Relaxed structures from a DFT study of a Ge vacancy near the interface of SiO2 on Ge(001)

They can include metastable forms and reference structures, such as a clean host or a free molecule. Learned potentials proposed many of the starting structures, and made any amorphous part.

A periodic cell (Ge95H4O71Si30, charge -3, net moment 1 μB), relaxed in r2SCAN:
200
Lattice="11.3532 0 0 0 11.3532 0 -0.0758 -0.4005 28.642" pbc="T T T"
O 11.349 5.692 0.358
O 5.643 11.22 0.356
Ge 9.815 10.103 0.683
Ge 6.936 6.861 0.79
Ge 10.273 4.379 0.884
Ge 4.507 10.05 1.045
Ge 6.693 1.116 1.059
Ge 1.991 1.839 1.11
Ge 3.635 3.684 1.055
Ge 1.135 6.783 1.176
Ge 8.428 5.466 2.156
Ge 11.167 8.57 2.182
Ge 0.044 2.736 2.303
Ge 5.652 8.334 2.308
Ge 8.43 11.277 2.299
Ge 5.455 2.727 2.371
Ge 2.855 11.29 2.379
Ge 2.705 5.453 2.454
Ge 9.809 7.014 3.602
Ge 9.894 1.33 3.682
Ge 7.021 4.112 3.668
Ge 4.192 6.938 3.722
Ge 1.332 9.838 3.665
Ge 7.085 9.769 3.734
Ge 4.221 1.267 3.894
Ge 1.312 4.101 3.902
Ge 8.446 2.716 5.112
Ge 5.634 5.537 5.133
Ge 11.216 5.61 5.131
Ge 2.745 8.39 5.096
Ge 11.296 11.246 5.123
Ge 8.469 8.357 5.152
Ge 5.661 11.174 5.195
Ge 2.768 2.683 5.261
Ge 9.827 4.164 6.55
Ge 1.329 1.272 6.618
Ge 7.066 1.282 6.577
Ge 4.217 4.131 6.595
Ge 1.333 6.984 6.556
Ge 7.027 6.961 6.568
Ge 4.168 9.78 6.56
Ge 9.889 9.802 6.552
Ge 5.625 2.692 8.002
Ge 11.256 2.737 7.968
Ge 8.427 5.548 8.001
Ge 2.768 5.558 7.976
Ge 5.59 8.364 7.971
Ge 11.295 8.401 8.001
Ge 2.764 11.203 8.002
Ge 8.475 11.212 7.986
Ge 4.192 1.265 9.423
Ge 9.87 1.307 9.396
Ge 1.355 4.12 9.398
Ge 7.033 4.123 9.426
Ge 4.188 6.962 9.412
Ge 9.861 6.966 9.418
Ge 1.349 9.808 9.441
Ge 7.007 9.798 9.381
Ge 11.302 -0.066 10.827
Ge 2.757 2.686 10.835
Ge 8.429 2.672 10.828
Ge 5.585 5.517 10.829
Ge 11.298 5.54 10.827
Ge 2.808 8.409 10.828
Ge 8.416 8.393 10.818
Ge 5.608 11.187 10.844
Ge 9.883 4.076 12.222
Ge 1.388 6.984 12.211
Ge 6.987 6.969 12.244
Ge 9.816 9.884 12.185
Ge 1.427 1.22 12.329
Ge 6.965 1.313 12.273
Ge 4.251 4.031 12.257
Ge 4.132 9.852 12.319
Ge 11.306 8.509 13.52
Ge 2.811 5.491 13.585
Ge 8.417 5.486 13.583
Ge 8.359 -0.124 13.69
Ge -0.026 2.677 13.684
Ge 5.581 8.413 13.697
Ge 5.339 2.396 13.814
Ge 3.064 0.119 13.903
Ge 9.905 6.989 14.789
Ge 6.988 3.963 14.894
Ge 1.449 9.826 15.02
Ge 9.859 1.255 15.106
Ge 1.455 4.081 15.093
Ge 4.157 6.935 15.083
Ge 6.827 9.947 15.19
Ge 0.415 6.125 16.14
Ge 8.633 8.538 16.206
Ge 3.41 2.735 16.287
Ge 8.742 3.033 16.339
Ge 5.518 5.277 16.319
Ge 2.226 7.859 16.284
Ge 11.051 10.89 16.439
H 9.811 4.111 16.541
Ge 5.013 0.198 16.582
O 9.944 9.559 16.792
O 4.247 4.209 16.948
O 6.399 1.013 17.449
O 10.901 6.048 17.727
O 8.262 7.719 17.74
O 2.535 2.317 17.847
O 6.469 5.732 17.784
H 2.5 8.147 17.762
O 8.361 2.63 18.049
O 4.422 10.475 17.964
O 5.689 8.158 18.105
O 11.268 -0.019 18.182
Si 6.927 7.147 18.413
Si 7.009 1.945 18.597
O 1.332 4.535 18.738
Si 5.117 9.417 18.938
O 5.963 3.078 19.067
Si 2.264 3.271 19.09
Si 0.182 5.589 19.124
O 8.917 10.546 19.321
Si 10.521 10.737 19.478
O 3.578 3.901 19.782
O 6.352 10.028 19.773
O 0.821 6.876 19.891
O 11.066 9.27 19.907
O 7.301 1.12 19.966
O 7.253 7.088 20.036
O 4.089 8.808 20.029
O 10.428 4.903 20.081
Si 5.11 3.791 20.193
Si 7.609 10.912 20.184
O 1.56 2.428 20.298
O 5.581 5.285 20.51
O 10.784 0.388 20.733
Si 0.498 8.19 20.766
Si 6.89 5.954 21.133
O 9.524 2.667 21.214
Si 9.58 4.282 21.29
O 8.089 4.879 21.258
O 1.86 8.867 21.34
Si 3.395 8.361 21.387
O 3.344 6.74 21.531
O 5.203 3.039 21.638
Si 1.605 2.889 21.841
O 7.858 10.649 21.765
Si 10.413 1.468 21.858
O 1.644 4.535 21.866
O 11.053 7.681 22.1
O 0.356 2.156 22.541
Si 2.633 5.664 22.509
O 6.506 6.453 22.65
O 2.897 2.402 22.674
O 10.307 4.641 22.706
O 4.165 9.029 22.654
Si 4.245 3.262 22.917
Si 8.162 0.078 23.136
O 9.641 0.712 23.071
O 3.824 4.807 23.216
O 7.139 1.306 23.388
O 1.729 6.553 23.523
O 4.85 0.106 23.582
Si 0.342 7.405 23.563
Si 4.346 9.971 23.95
O 8.308 5.337 24.135
Si 5.774 1.254 24.241
O 5.027 2.679 24.189
Si 9.898 5.158 24.171
Si 7.061 6.337 24.174
O 0.617 8.842 24.243
O 7.96 10.377 24.349
O 10.641 6.566 24.452
O 7.565 7.804 24.603
O 2.913 10.158 24.661
O 5.502 9.366 24.927
Si 7.109 9.255 25.138
Si 1.615 9.479 25.326
O 10.219 4.135 25.388
O 6.119 5.732 25.375
O 6.102 0.987 25.812
O 8.307 2.431 26.057
O 0.783 10.562 26.206
O 2.162 8.285 26.273
Si 9.206 3.684 26.575
H 9.679 7.998 26.639
O 7.528 9.339 26.708
Si 6.886 2.047 26.759
O 6.015 3.433 26.819
Si 6.53 4.977 26.776
O 8.162 4.906 26.911
Si 8.659 8.532 27.57
Si 0.789 10.848 27.81
O 9.959 3.245 27.924
Si 2.432 8.349 27.862
O 1.657 0.831 28.072
O 5.925 5.735 28.078
O 7.216 1.472 28.213
O 3.933 8.838 28.176
H 3.899 3.636 28.256
O 10.715 -0.336 28.539
O 2.1 6.91 28.474
O 8.036 7.368 28.473
O 1.437 9.496 28.483

A periodic cell (Ge95H4O71Si30, charge -3, net moment 1 μB), relaxed in r2SCAN:
200
Lattice="11.3532 0 0 0 11.3532 0 -0.0758 -0.4005 28.642" pbc="T T T"
O 11.347 5.666 0.354
O 5.644 11.195 0.353
Ge 9.829 10.088 0.669
Ge 6.936 6.847 0.799
Ge 10.273 4.351 0.877
Ge 4.511 10.023 1.045
Ge 6.691 1.095 1.052
Ge 1.996 1.816 1.115
Ge 3.643 3.655 1.057
Ge 1.138 6.761 1.157
Ge 8.428 5.436 2.151
Ge 11.171 8.543 2.172
Ge 0.044 2.708 2.297
Ge 5.651 8.308 2.314
Ge 8.435 11.252 2.286
Ge 5.455 2.694 2.378
Ge 2.707 5.431 2.44
Ge 2.855 11.26 2.376
Ge 9.811 6.982 3.594
Ge 9.896 1.297 3.676
Ge 7.025 4.079 3.666
Ge 4.192 6.904 3.719
Ge 7.091 9.74 3.726
Ge 1.333 9.804 3.66
Ge 4.219 1.231 3.895
Ge 1.315 4.075 3.89
Ge 8.448 2.679 5.108
Ge 5.633 5.499 5.13
Ge 11.216 5.576 5.122
Ge 8.47 8.322 5.145
Ge 2.744 8.352 5.091
Ge 11.294 11.209 5.119
Ge 5.664 11.134 5.189
Ge 2.762 2.649 5.256
Ge 9.83 4.126 6.543
Ge 1.335 6.942 6.548
Ge 9.89 9.761 6.548
Ge 1.325 1.234 6.614
Ge 7.069 1.235 6.569
Ge 4.217 4.088 6.59
Ge 7.026 6.923 6.561
Ge 4.169 9.739 6.553
Ge 5.621 2.635 7.989
Ge 11.253 2.697 7.967
Ge 2.766 5.514 7.971
Ge 8.422 5.502 7.992
Ge 5.587 8.321 7.968
Ge 11.296 8.355 7.992
Ge 2.761 11.157 7.994
Ge 8.473 11.167 7.984
Ge 4.189 1.212 9.419
Ge 9.865 1.262 9.395
Ge 1.358 4.072 9.398
Ge 7.032 4.059 9.407
Ge 4.184 6.914 9.407
Ge 9.863 6.915 9.403
Ge 1.345 9.76 9.434
Ge 7.005 9.752 9.38
Ge 11.303 -0.113 10.818
Ge 2.752 2.625 10.831
Ge 8.421 2.62 10.829
Ge 5.572 5.436 10.799
Ge 11.29 5.489 10.818
Ge 8.417 8.336 10.802
Ge 2.801 8.36 10.824
Ge 5.601 11.134 10.849
Ge 9.887 4.017 12.222
Ge 1.373 6.932 12.204
Ge 6.998 6.867 12.191
Ge 9.81 9.834 12.172
Ge 1.428 1.153 12.331
Ge 6.94 1.277 12.28
Ge 4.242 3.971 12.254
Ge 4.125 9.795 12.327
Ge 11.304 8.467 13.509
Ge 2.778 5.407 13.564
Ge 8.428 5.432 13.575
Ge 5.548 8.249 13.608
Ge 8.372 -0.155 13.659
Ge -0.015 2.623 13.674
Ge 5.337 2.364 13.846
Ge 3.072 0.074 13.923
Ge 9.925 6.929 14.78
Ge 7.007 3.936 14.924
Ge 6.887 9.716 15.027
Ge 1.441 9.778 15.018
Ge 9.867 1.196 15.092
Ge 1.504 3.965 15.115
Ge 4.128 6.831 15.05
O 5.487 10.571 15.733
Ge 0.437 6.034 16.105
Ge 2.226 7.795 16.248
Ge 8.666 8.432 16.231
Ge 3.44 2.527 16.32
Ge 8.775 2.977 16.336
Ge 5.473 5.202 16.334
Ge 11.03 10.828 16.448
H 9.856 4.046 16.521
O 4.298 4.024 16.939
O 9.9 9.525 16.852
Ge 4.865 0.139 17.154
O 6.465 0.916 17.603
O 10.92 6.034 17.7
O 8.232 7.595 17.736
H 2.551 8.102 17.716
O 6.244 5.812 17.848
O 2.441 2.302 17.855
O 8.436 2.576 18.058
O 5.733 8.358 18.058
O 11.234 -0.028 18.18
Si 6.832 7.203 18.412
Si 7.096 1.931 18.672
O 1.409 4.616 18.748
Si 5.128 9.607 18.904
O 6.068 3.099 19.09
Si 2.273 3.297 19.076
Si 0.217 5.632 19.106
O 8.883 10.539 19.355
Si 10.487 10.769 19.494
O 3.635 3.858 19.731
O 0.822 6.948 19.849
O 4.026 8.942 19.921
O 6.3 10.128 19.899
O 7.122 7.169 20.042
O 11.039 9.321 19.962
O 7.391 1.171 20.082
O 10.485 4.932 20.077
Si 5.151 3.769 20.194
O 1.556 2.491 20.302
Si 7.621 10.943 20.268
O 5.591 5.255 20.575
O 10.742 0.467 20.715
Si 0.5 8.228 20.77
Si 6.874 6.01 21.143
O 9.503 2.747 21.228
O 8.14 5.012 21.232
Si 9.606 4.359 21.285
Si 3.407 8.446 21.313
O 1.861 8.918 21.331
O 3.383 6.819 21.46
O 5.2 2.985 21.625
Si 1.604 2.966 21.838
O 1.682 4.613 21.832
O 7.899 10.643 21.837
Si 10.4 1.545 21.853
O 11.083 7.674 22.103
O 0.347 2.236 22.527
Si 2.695 5.734 22.453
O 4.204 9.109 22.568
O 2.88 2.474 22.694
O 10.338 4.698 22.702
O 6.513 6.5 22.666
Si 4.257 3.295 22.899
O 9.657 0.785 23.084
O 3.888 4.864 23.14
Si 8.194 0.12 23.184
O 7.15 1.336 23.406
O 1.81 6.614 23.494
O 4.842 0.164 23.559
Si 0.394 7.417 23.56
Si 4.37 10.012 23.896
O 8.348 5.398 24.136
Si 5.77 1.297 24.235
O 5.035 2.729 24.182
Si 9.934 5.186 24.177
Si 7.091 6.385 24.178
O 0.636 8.863 24.232
O 8.011 10.44 24.419
O 10.726 6.563 24.476
O 7.599 7.855 24.594
O 2.939 10.156 24.62
O 5.531 9.409 24.868
Si 7.129 9.296 25.143
Si 1.648 9.49 25.308
O 10.221 4.135 25.379
O 6.152 5.773 25.377
O 6.078 1.014 25.808
O 8.299 2.435 26.053
O 0.822 10.572 26.193
O 2.196 8.293 26.251
Si 9.21 3.682 26.567
H 9.641 7.981 26.624
O 7.5 9.336 26.727
Si 6.875 2.062 26.756
O 6.019 3.457 26.807
Si 6.545 4.996 26.772
O 8.176 4.911 26.912
Si 8.644 8.527 27.572
Si 2.439 8.33 27.845
Si 0.807 10.838 27.799
O 9.962 3.229 27.911
O 1.673 0.819 28.073
O 5.931 5.746 28.073
O 7.193 1.48 28.21
O 3.942 8.799 28.182
H 3.916 3.594 28.257
O 2.08 6.889 28.436
O 10.73 -0.352 28.525
O 8.038 7.376 28.505
O 1.449 9.481 28.468

A periodic cell (Ge95H4O71Si30, charge -2), relaxed in r2SCAN:
200
Lattice="11.3532 0 0 0 11.3532 0 -0.0758 -0.4005 28.642" pbc="T T T"
O 11.326 5.707 0.364
O 5.627 11.229 0.363
Ge 9.801 10.118 0.676
Ge 6.917 6.879 0.794
Ge 10.255 4.391 0.886
Ge 4.489 10.06 1.046
Ge 6.676 1.129 1.056
Ge 1.975 1.852 1.107
Ge 3.62 3.697 1.054
Ge 1.118 6.797 1.17
Ge 8.412 5.481 2.158
Ge 11.152 8.584 2.178
Ge 0.029 2.749 2.303
Ge 5.631 8.346 2.313
Ge 8.414 11.291 2.296
Ge 5.438 2.739 2.371
Ge 2.688 5.468 2.448
Ge 2.837 11.303 2.377
Ge 9.794 7.029 3.6
Ge 9.876 1.343 3.679
Ge 7.003 4.127 3.666
Ge 4.171 6.95 3.721
Ge 7.066 9.785 3.731
Ge 1.313 9.852 3.662
Ge 4.201 1.28 3.892
Ge 1.298 4.117 3.897
Ge 8.429 2.731 5.108
Ge 5.616 5.551 5.131
Ge 11.199 5.623 5.127
Ge 2.726 8.404 5.094
Ge 8.451 8.373 5.148
Ge 11.278 11.26 5.12
Ge 5.644 11.189 5.196
Ge 2.749 2.697 5.261
Ge 9.81 4.178 6.546
Ge 9.871 9.816 6.547
Ge 1.307 1.286 6.615
Ge 7.051 1.296 6.575
Ge 4.203 4.143 6.591
Ge 1.316 6.996 6.551
Ge 7.007 6.978 6.563
Ge 4.147 9.795 6.556
Ge 5.611 2.707 8.001
Ge 11.236 2.751 7.968
Ge 2.752 5.569 7.97
Ge 8.41 5.565 7.995
Ge 5.571 8.382 7.968
Ge 11.276 8.412 7.995
Ge 2.742 11.217 7.999
Ge 8.459 11.226 7.984
Ge 4.175 1.277 9.416
Ge 9.85 1.319 9.398
Ge 1.341 4.129 9.393
Ge 7.021 4.141 9.422
Ge 4.168 6.976 9.402
Ge 9.843 6.98 9.412
Ge 1.323 9.82 9.435
Ge 6.99 9.815 9.377
Ge 11.279 -0.06 10.832
Ge 2.744 2.695 10.832
Ge 8.414 2.691 10.832
Ge 5.573 5.544 10.82
Ge 11.284 5.552 10.818
Ge 2.782 8.417 10.818
Ge 8.399 8.409 10.814
Ge 5.585 11.199 10.844
Ge 4.243 4.053 12.237
Ge 9.88 4.093 12.22
Ge 1.354 7.003 12.205
Ge 6.976 6.989 12.243
Ge 9.786 9.895 12.194
Ge 1.418 1.22 12.321
Ge 6.94 1.331 12.268
Ge 4.102 9.857 12.306
Ge 11.282 8.518 13.537
Ge 2.805 5.509 13.568
Ge 8.407 5.502 13.577
Ge 8.338 -0.091 13.697
Ge 11.311 2.66 13.679
Ge 5.541 8.422 13.697
Ge 5.339 2.445 13.813
Ge 3.038 0.11 13.906
Ge 9.886 6.989 14.794
Ge 7.007 3.982 14.896
Ge 1.448 4.088 15.046
Ge 1.433 9.822 15.031
Ge 9.849 1.259 15.121
Ge 4.137 6.93 15.09
Ge 6.796 9.964 15.168
Ge 0.409 6.13 16.168
Ge 8.604 8.55 16.235
Ge 3.41 2.697 16.271
Ge 8.758 3.055 16.342
Ge 5.524 5.28 16.311
Ge 2.225 7.864 16.3
Ge 11.04 10.889 16.448
H 9.831 4.133 16.515
Ge 5.045 0.273 16.588
O 9.928 9.557 16.792
O 4.291 4.136 16.89
O 6.437 1.053 17.441
O 10.886 6.052 17.737
O 2.523 2.322 17.82
O 6.403 5.763 17.804
O 8.221 7.724 17.751
H 2.498 8.155 17.777
O 4.413 10.538 17.921
O 8.388 2.668 18.053
O 5.658 8.212 18.09
O 11.251 -0.014 18.179
Si 6.871 7.179 18.428
Si 7.037 1.984 18.607
O 1.316 4.536 18.721
Si 5.086 9.476 18.921
O 5.984 3.11 19.062
Si 2.269 3.283 19.071
Si 0.179 5.597 19.137
O 8.895 10.549 19.31
Si 10.499 10.748 19.48
O 3.594 3.942 19.703
O 6.319 10.088 19.753
O 0.815 6.895 19.883
O 11.044 9.284 19.909
O 7.321 1.149 19.965
O 7.19 7.13 20.047
O 4.042 8.879 20
O 10.43 4.911 20.091
Si 5.104 3.806 20.182
Si 7.597 10.934 20.183
O 1.604 2.432 20.29
O 5.574 5.289 20.538
O 10.754 0.424 20.712
Si 0.481 8.205 20.767
O 9.487 2.697 21.22
Si 6.87 5.987 21.152
Si 9.569 4.311 21.303
O 8.091 4.937 21.257
O 1.838 8.893 21.338
Si 3.378 8.404 21.37
O 3.343 6.78 21.502
O 5.149 3.022 21.608
Si 10.388 1.498 21.847
Si 1.602 2.913 21.831
O 1.655 4.561 21.822
O 7.842 10.662 21.76
O 11.038 7.688 22.097
O 0.337 2.192 22.508
Si 2.637 5.694 22.478
O 4.157 9.07 22.63
O 2.867 2.433 22.706
O 10.302 4.66 22.716
O 6.491 6.483 22.666
Si 4.228 3.282 22.91
Si 8.152 0.094 23.133
O 9.631 0.727 23.059
O 3.829 4.838 23.181
O 7.13 1.324 23.38
O 1.727 6.57 23.497
O 4.832 0.139 23.574
Si 0.338 7.418 23.559
Si 4.335 10.001 23.937
O 8.302 5.364 24.141
Si 5.764 1.281 24.233
O 5.033 2.714 24.173
Si 9.891 5.178 24.182
Si 7.052 6.36 24.189
O 0.614 8.856 24.234
O 7.954 10.395 24.346
O 10.646 6.581 24.46
O 7.557 7.826 24.619
O 2.903 10.176 24.652
O 5.492 9.392 24.91
Si 7.096 9.28 25.138
Si 1.607 9.495 25.32
O 10.206 4.154 25.4
O 6.109 5.752 25.385
O 6.086 1.01 25.804
O 8.29 2.45 26.06
O 0.773 10.574 26.204
O 2.157 8.302 26.268
Si 9.19 3.7 26.582
H 9.649 8.003 26.639
O 7.51 9.37 26.71
Si 6.868 2.064 26.758
O 5.998 3.45 26.825
Si 6.516 4.992 26.785
O 8.148 4.922 26.925
Si 8.635 8.551 27.566
Si 0.778 10.86 27.807
O 9.939 3.254 27.932
Si 2.419 8.36 27.858
O 1.645 0.843 28.073
O 5.908 5.747 28.09
O 7.196 1.484 28.212
O 3.921 8.843 28.182
H 3.889 3.648 28.257
O 10.707 -0.322 28.546
O 2.08 6.921 28.467
O 8.008 7.403 28.489
O 1.426 9.508 28.483

A periodic cell (Ge95H4O71Si30, charge -1, net moment 1 μB), relaxed in r2SCAN:
200
Lattice="11.3532 0 0 0 11.3532 0 -0.0758 -0.4005 28.642" pbc="T T T"
O 11.334 5.713 0.367
O 5.637 11.234 0.367
Ge 9.81 10.126 0.666
Ge 6.926 6.882 0.796
Ge 10.264 4.396 0.883
Ge 4.498 10.064 1.042
Ge 6.687 1.133 1.054
Ge 1.99 1.859 1.105
Ge 3.633 3.705 1.051
Ge 1.128 6.804 1.166
Ge 8.423 5.486 2.159
Ge 11.162 8.592 2.171
Ge 0.042 2.754 2.298
Ge 5.641 8.351 2.311
Ge 8.425 11.293 2.291
Ge 5.451 2.746 2.367
Ge 2.699 5.475 2.444
Ge 2.849 11.309 2.375
Ge 9.807 7.035 3.595
Ge 9.889 1.346 3.67
Ge 7.016 4.131 3.664
Ge 4.183 6.955 3.716
Ge 7.079 9.789 3.725
Ge 1.325 9.857 3.655
Ge 4.216 1.288 3.888
Ge 1.31 4.123 3.891
Ge 8.446 2.735 5.102
Ge 5.628 5.557 5.125
Ge 11.212 5.63 5.121
Ge 2.739 8.41 5.087
Ge 8.464 8.378 5.142
Ge 11.291 11.265 5.112
Ge 5.66 11.195 5.188
Ge 2.762 2.705 5.253
Ge 9.825 4.184 6.538
Ge 1.33 7.003 6.543
Ge 4.163 9.802 6.546
Ge 9.886 9.821 6.538
Ge 1.322 1.293 6.604
Ge 7.067 1.301 6.567
Ge 4.216 4.15 6.584
Ge 7.021 6.982 6.555
Ge 5.629 2.715 7.99
Ge 11.254 2.759 7.957
Ge 2.765 5.578 7.961
Ge 8.423 5.57 7.986
Ge 5.588 8.39 7.957
Ge 11.287 8.416 7.988
Ge 2.758 11.225 7.985
Ge 8.477 11.23 7.975
Ge 4.191 1.283 9.398
Ge 9.865 1.33 9.384
Ge 1.353 4.142 9.383
Ge 7.035 4.148 9.413
Ge 4.19 6.983 9.389
Ge 9.856 6.984 9.404
Ge 1.341 9.83 9.42
Ge 7.013 9.816 9.367
Ge 5.625 -0.128 10.82
Ge 11.281 -0.069 10.816
Ge 2.783 2.726 10.809
Ge 8.431 2.7 10.818
Ge 5.588 5.552 10.811
Ge 11.293 5.559 10.812
Ge 2.781 8.412 10.802
Ge 8.414 8.408 10.813
Ge 4.264 4.07 12.236
Ge 9.885 4.102 12.212
Ge 1.367 7.005 12.204
Ge 6.994 6.984 12.24
Ge 9.796 9.902 12.196
Ge 1.389 1.299 12.269
Ge 6.965 1.347 12.26
Ge 4.194 9.815 12.255
Ge 11.284 8.509 13.529
Ge 2.812 5.514 13.569
Ge 8.408 5.491 13.578
Ge 2.865 -0.07 13.727
Ge 8.344 -0.087 13.697
Ge 11.302 2.686 13.694
Ge 5.577 8.404 13.719
Ge 5.341 2.441 13.792
Ge 9.884 6.987 14.806
Ge 6.995 3.97 14.897
Ge 1.434 4.119 15.049
Ge 9.842 1.273 15.121
Ge 4.137 6.928 15.096
Ge 1.391 9.794 15.107
Ge 6.812 9.964 15.178
Ge 0.394 6.137 16.19
Ge 8.61 8.551 16.247
Ge 3.336 2.707 16.274
Ge 5.516 5.266 16.311
Ge 2.239 7.849 16.338
Ge 8.738 3.054 16.354
H 9.8 4.141 16.54
Ge 11.016 10.925 16.478
Ge 5.011 0.218 16.595
O 9.948 9.552 16.788
O 4.285 4.106 16.866
O 6.355 1.096 17.41
O 10.868 6.05 17.746
O 2.494 2.321 17.83
O 6.427 5.736 17.783
O 8.222 7.718 17.751
H 2.51 8.156 17.809
O 4.414 10.496 17.939
O 8.356 2.628 18.045
O 5.649 8.167 18.088
O 11.255 0 18.198
Si 6.878 7.152 18.429
Si 6.985 1.981 18.601
O 1.28 4.52 18.728
Si 5.095 9.431 18.934
O 5.971 3.132 19.069
Si 2.246 3.281 19.09
Si 0.153 5.589 19.154
O 8.903 10.578 19.309
Si 10.505 10.754 19.502
O 3.577 3.958 19.682
O 6.348 10.034 19.736
O 7.253 1.124 19.943
O 0.798 6.887 19.886
O 11.041 9.279 19.901
O 7.207 7.101 20.041
O 4.055 8.845 20.015
O 10.393 4.907 20.094
Si 5.08 3.821 20.188
Si 7.591 10.925 20.181
O 1.605 2.426 20.314
O 5.548 5.307 20.533
O 10.772 0.414 20.737
Si 0.476 8.204 20.77
O 9.482 2.677 21.222
Si 6.858 5.973 21.157
Si 9.545 4.292 21.312
O 8.058 4.898 21.263
O 1.836 8.894 21.325
Si 3.372 8.395 21.386
O 3.326 6.774 21.523
O 5.12 3.036 21.609
O 1.647 4.558 21.835
O 7.839 10.668 21.756
Si 10.387 1.489 21.868
Si 1.596 2.911 21.857
O 11.033 7.696 22.1
O 0.327 2.194 22.53
Si 2.621 5.692 22.503
O 4.148 9.073 22.639
O 2.859 2.432 22.733
O 10.283 4.655 22.716
O 6.481 6.477 22.667
Si 4.218 3.286 22.929
Si 8.145 0.09 23.139
O 9.628 0.715 23.073
O 3.815 4.839 23.206
O 7.129 1.324 23.38
O 1.707 6.569 23.514
O 4.832 0.141 23.582
Si 0.322 7.424 23.568
Si 4.326 10.005 23.946
O 8.286 5.354 24.144
Si 5.765 1.282 24.238
O 5.04 2.718 24.179
Si 9.877 5.179 24.183
Si 7.04 6.354 24.193
O 0.601 8.861 24.242
O 7.938 10.388 24.346
O 10.62 6.588 24.455
O 7.542 7.821 24.619
O 2.89 10.187 24.651
O 5.477 9.391 24.922
Si 7.082 9.274 25.141
Si 1.599 9.504 25.323
O 10.204 4.161 25.402
O 6.099 5.748 25.392
O 6.089 1.012 25.81
O 8.29 2.457 26.061
O 0.767 10.58 26.212
O 2.156 8.313 26.269
Si 9.19 3.707 26.584
H 9.648 7.995 26.635
O 7.504 9.36 26.713
Si 6.872 2.067 26.761
O 5.999 3.451 26.841
Si 6.515 4.993 26.791
O 8.147 4.928 26.931
Si 8.638 8.55 27.562
Si 0.787 10.868 27.812
O 9.941 3.26 27.934
Si 2.425 8.368 27.856
O 1.658 0.851 28.075
O 5.913 5.756 28.097
O 7.21 1.485 28.214
O 3.929 8.848 28.181
H 3.904 3.658 28.256
O 2.09 6.929 28.468
O 8.027 7.415 28.513
O 1.437 9.517 28.489
O 10.722 -0.307 28.565
